Calculated properties

[VF4(H2O)2]²⁻(aq), distorted octahedral, quartet / ωB97M-V/SMD//B3LYP-D4 with no outer waters / minimum V–F Wiberg bond order: 0.26 / largest V–F Wiberg bond order: 0.33 / Wiberg bond order between V and coordinated water: 0.17